{"formula": "MgZrAg", "sg": "P63/mmc", "xc": "LDA", "electronic density of states near the Fermi level (within about 0.2 eV) [states/eV per atom]": 0.547}
{"formula": "TiVGeSi3", "sg": "C2", "xc": "PBEsol", "electronic density of states near the Fermi level (within about 0.2 eV) [states/eV per atom]": 0.335, "modulus of rigidity (Hill average) [GPa]": 124.8, "E_VRH [GPa]": 297.3, "directionally averaged bare plasma frequency [eV]": 3.797, "bulk resistivity × MFP, directional mean [10⁻¹⁶ Ω m²]": 19.15, "Voigt-Reuss-Hill Poisson ratio ν_VRH": 0.191}
{"formula": "intermetallic WCo4Al3", "sg": "I4/mmm", "xc": "r2SCAN+rVV10", "net spin moment [μB per atom]": 0.4}
{"formula": "CdZnSi2SbP3", "sg": "P1", "case": "at 6 GPa", "xc": "HSE06", "remark": "without LO-TO splitting", "highest optical phonon frequency at Γ [cm-1]": 528}